Calculated properties

AlN (aluminum nitride) (P63mc), ordered alloy formed by replacing 1 out of every 8 Al atoms with Be, wurtzite phase, neutral Al7BeN8 cell with P3m1 symmetry, sheared on the (10-10) plane in the [-12-10] direction, all other stresses relaxed to zero / r2SCAN / volumetric strain at a shear strain of 1.4% 0.0 % / volumetric strain at a shear strain of 3.5% 0.0 % / volumetric strain at a shear strain of 7% -0.1 % / volumetric strain at a shear strain of 10.5% -0.2 % / volumetric strain at a shear strain of 14% -0.6 % / volumetric strain at a shear strain of 17.5% -1.0 %
orthorhombic RhSi (rhodium silicide) (Pnma), (2 0 1) surface, outer planes as cut: Si/Si/Rh/RhSi at depths of 0.0/0.4/0.7/1.0 Å, axes: 5.6 × 3.1 × 6.4 Å / r²SCAN+rVV10//rev-vdW-DF2 (remark: not checked against measurements) / surface energy γ (at mid-range chemical potentials) 2.78 J/m²
Mo(110) with one threefold-site O atom per two top-layer Mo atoms (2×1 periodicity), C atom (in C6H13S; bonded to 3 H and C) of reacted HexSH (split into C6H13S (on Mo) and H (on Mo)), areal coverage of 0.89 per square nanometer / r²SCAN on r²SCAN+rVV10 geometries (remark: other products may be lower) / Q_Bader of C (ground state) -0.01 e
In-Ga-Zn oxide (amorphous, 2:2:1 metal atomic ratio), O atom (bonded to 2 In and 1 Ga at 1.79 to 2.07 Å), defect-free, melt-quenched sample 1 / HSE06 on r²SCAN geometries (remark: such values missed their lab check; a learned potential made the glass) / ¹⁷O quadrupolar coupling constant C_Q 5.74 MHz
As on Se's site in free-standing monolayer InSe / rev-vdW-DF2 (remark: such values missed their lab check) / transition level ε(1+/0) measured from the VBM -0.09 eV / donor ionization energy (1+/0) 1.55 eV / vacuum-referenced (+1/0) charge transition level -6.25 eV / acceptor ionization energy (0/1−) 0.75 eV / transition level ε(0/1−) measured down from the CBM 0.71 eV / vacuum-referenced (0/-1) charge transition level -5.41 eV
perovskite BaTiO3 with 6 Sn for Ti in 8 formula units, one quasi-random cell, stress-free / LDA (remark: not checked against measurements) / ΔEf w.r.t. 0.25 BaTiO3 + 0.75 BaSnO3 (both perovskite) -1.8 meV per formula unit
quartz (SiO2) (P3221), fluorine-vacancy pair (F_O–Vac_O), lowest-energy configuration for each charge state / r2SCAN (remark: not checked against measurements) / relaxation volume ΔV_rel of the 0 charge state 1.2 Å³
orthorhombic BaNi2Si2 (barium nickel silicide) (Cmcm), r²SCAN geometry, b < a < c setting / PBEsol / mean Fermi velocity vF 4.86 ×10⁵ m/s
non-crystalline InGaZnO4 formed by cooling at 3 kelvin per picosecond, In atom (bonded to 5 O; 2.50 Å from the defect) (the higher in coupling of 2 such) at an O vacancy holding two H (charge +2; as one H on metal and a hydroxyl; the missing O was bonded to 2 In and 1 Zn; nearest metals In at 2.1 Å, Zn at 2.1 Å, In at 2.2 Å, Ga at 2.9 Å and Zn at 3.4 Å) / HSE06 on r²SCAN geometries (remark: such values missed their lab check, which had only other elements; a learned potential made the glass) / quadrupole coupling constant C_Q of ¹¹⁵In 421 MHz
adsorbate-free Cu (111) facet, O atom (bonded to C and Hf; one of 2 alike) of intact adsorbed Hf(OMe)4, areal coverage of 1.14 per square nanometer / r²SCAN ΔSCF on r²SCAN+rVV10 geometries (remark: not checked against measurements; the hole is probably overscreened in this small cell; a charge-transfer final state, so the main line may lie higher) / core-level O 1s binding-energy shift (relative to O bonded to C and Hf in gaseous Hf(OMe)4, after adding the adsorbate-free surface's work function) -0.79 eV / final-state (screening) part of the O 1s shift (relative to O bonded to C and Hf in gaseous Hf(OMe)4, after adding the adsorbate-free surface's work function) -1.70 eV
Be-doped rock-salt MgO (1 Be replacing Mg in 16 formula units), (111) film clamped to the lattice of TiN, space group Cm, pseudocubic axes a ≤ b ≤ c, single domain at 0 K and fixed strain / LDA (remark: not checked against measurements; r2SCAN+rVV10 misses the rise in permittivity seen in real (Be,Mg)O films) / secant permittivity along the film normal between ±1 MV/cm 9.92 / out-of-plane ΔP at 1 MV/cm (stiffer polarity) 0.79 μC/cm² / out-of-plane Wst at 1 MV/cm (stiffer field polarity) 0.39 J/cm³
the first intermediate in the aqueous cleavage of the Si-N bond of SiF3-N(SiH3)2 (a cluster model of silicon nitride) by H2PO4⁻, 3 further explicit waters, etchant at 1 mol/L, associative path; at this point: adduct / B3LYP-D4/C-PCM / length of the Si–N bond to the leaving group 1.714 angstrom / silicon–oxygen distance in the new bond 1.962 angstrom / ∠(new ligand–central atom–leaving group) 90 deg